Calculated properties

Formula & Symmetry & System & Theory & Remark & Result \\
\hline
La₆RhSn₂ & P31m & neutral La monovacancy (12-fold site), 27-atom simulation cell & HSE06 & - & DOS within ~0.4 eV of EF 0.820 states/eV per atom \\
Sc₃RuPt₂ & P4/mmm & neutral Ru antisite on the Pt site, 24-atom simulation cell & r2SCAN+rVV10 & - & DOS within ~0.4 eV of EF 0.367 states/eV per atom \\
IrAl₃ & P6₃/mmc & Cd atom occupying an Ir lattice site, doped with 12.5% cadmium & r²SCAN & - & DOS within ~0.4 eV of EF 0.265 states/eV per atom \\
Sc₄Ru₂ZnGa & R3̄m & Sn atom occupying a Zn lattice site, 1 out of 4 & SG4 & - & DOS within ~0.4 eV of EF 0.553 states/eV per atom \\
UPt₄B & P6/mmm & - & HSE06 & - & DOS within ~0.4 eV of EF 0.303 states/eV per atom; spin polarization P close to the Fermi level 10.99 %; largest atomic spin magnetic moment 2.045 μB \\
Pt₇Ni₅ & P2/m & - & OFR2 & - & DOS within ~0.4 eV of EF 1.383 states/eV per atom; spin polarization P close to the Fermi level -38.98 %; largest atomic spin magnetic moment 0.796 μB \\
Sn₅Ge₇ & P2 & Si atom occupying a Ge lattice site (site 4 of 4), 1 out of 14 & PBEsol & - & DOS within ~0.4 eV of EF 0.093 states/eV per atom \\
ordered PtS₁.₂₅Te₀.₇₅ & Pm & neutral Pt monovacancy (site 1 of 4), 24-atom simulation cell & rVV10 & - & DOS within ~0.4 eV of EF 0.419 states/eV per atom \\
TiAlV₂C₄ & P1̄ & neutral C monovacancy (next to 2 Al, 1 Ti and 3 V), 32-atom simulation cell & r²SCAN & - & DOS within ~0.4 eV of EF 0.335 states/eV per atom \\
NbIrCo & Cmcm & - & HSE06 & - & DOS within ~0.4 eV of EF 0.536 states/eV per atom \\
half-Heusler YbPdBi & - & - & MS-PBEl & - & DOS within ~0.4 eV of EF 0.683 states/eV per atom \\
Y2V2O7 & Fd-3m & - & r²SCAN & - & DOS within ~0.4 eV of EF 0.231 states/eV per atom; spin polarization P close to the Fermi level 99.96 %; largest atomic spin magnetic moment 0.898 μB \\
AlB2-type titanium diboride & P6/mmm & Ca atom occupying a Ti lattice site, 1 out of 8 & MS0 & - & DOS within ~0.4 eV of EF 0.168 states/eV per atom \\
TiVW4N6 & Pm & - & vdW-DF3-opt1 & - & DOS within ~0.4 eV of EF 0.432 states/eV per atom \\
Nb2WCo9 & R3m & neutral Nb vacancy (site 2 of 2), 36-atom cell & r2SCAN+rVV10 & - & DOS within ~0.4 eV of EF 0.687 states/eV per atom; spin polarization P close to the Fermi level -52.53 %; total magnetization of the cell 21.43 μB; largest atomic spin magnetic moment 1.483 μB \\
In₃Ga₃PSb₅ & Pmm2 & neutral In monovacancy (next to 4 Sb), 24-atom simulation cell & PBEsol & - & DOS within ~0.4 eV of EF 0.351 states/eV per atom \\
IrInO4 & P21/c & N substituting for O (next to 2 In and 1 Ir), 1 in 16 & HSE06 & - & DOS within ~0.4 eV of EF 0.195 states/eV per atom \\
Ti₃SiN₂ & P6₃/mmc & Ge atom occupying a Si lattice site, 1 out of 8 & r²SCAN & - & DOS within ~0.4 eV of EF 0.383 states/eV per atom \\
Au4CuInSn6 & P1 & neutral Sn vacancy (next to 4 Au and 2 Cu), 24-atom cell & optB88-vdW & - & DOS within ~0.4 eV of EF 0.422 states/eV per atom \\
ScTiCu₄In₂ & P4/mmm & neutral In monovacancy (site 1 of 2), 32-atom simulation cell & PBEsol & - & DOS within ~0.4 eV of EF 0.431 states/eV per atom \\
BaAuGe & P63/mmc & neutral Ge interstitial, 24-atom cell & HSE06 & - & DOS within ~0.4 eV of EF 0.361 states/eV per atom \\
TiIrSi & Pnma & neutral Si monovacancy, 24-atom simulation cell & r²SCAN & doubtful: the average over energy may be far from the value at the Fermi level itself, and can even change the other way & DOS within ~0.4 eV of EF 0.559 states/eV per atom \\
La3YRu4Pb4Si4 & Cm & - & PBEsol & - & DOS within ~0.4 eV of EF 0.445 states/eV per atom; mixing enthalpy with respect to P21/m LaRuPbSi and P21/m YRuPbSi 4.670 meV atom⁻¹ \\
Ta4CuGa & I422 & neutral Ta vacancy, 24-atom cell & PBEsol & - & DOS within ~0.4 eV of EF 0.782 states/eV per atom \\
Mg₂HfZrRh₂Ga₂ & P4̄m2 & - & WC & - & DOS within ~0.4 eV of EF 0.448 states/eV per atom \\
Sc₄AsSbBi₂ & P2/m & P atom occupying a Bi lattice site (site 1 of 2), 1 out of 8 & SOGGA & - & DOS within ~0.4 eV of EF 0.251 states/eV per atom \\
MgPd₁₄In & P4/mmm & neutral Pd monovacancy (site 2 of 5), 32-atom simulation cell & r²SCAN & - & DOS within ~0.4 eV of EF 1.051 states/eV per atom \\
Ni₆CuAgAl₄ & I4/mmm & - & WC & - & DOS within ~0.4 eV of EF 0.483 states/eV per atom \\
Y₆InTe₅ & C2/m & neutral Te monovacancy (site 1 of 3), 36-atom simulation cell & LDA & - & DOS within ~0.4 eV of EF 0.467 states/eV per atom \\
CaRuPtSi₂ & I4̄m2 & - & rMS-RPBEl & - & DOS within ~0.4 eV of EF 0.331 states/eV per atom \\
Ti3Ta3V2C4 & P3m1 & Hf substituting for Ta (site 2 of 3), 1 in 12 & optPBE-vdW & - & DOS within ~0.4 eV of EF 0.714 states/eV per atom; spin polarization P close to the Fermi level 14.59 %; largest atomic spin magnetic moment 1.373 μB \\
Sn₄Bi₂P & R3̄m & neutral Sn monovacancy (3-fold site), 28-atom simulation cell & HISS & - & DOS within ~0.4 eV of EF 0.404 states/eV per atom \\